crystal & symmetry & system & theory & density of states within about 0.4 eV of the Fermi energy [states/eV per atom] \\
\hline
AgGa$_2$Se$_4$ (silver gallium selenide) & P$\bar{4}$2m, no. 111 & substitutional Cd on the Ag site (CdAg), 1 in 4 & vdW-DF3-opt2 & 0.397 \\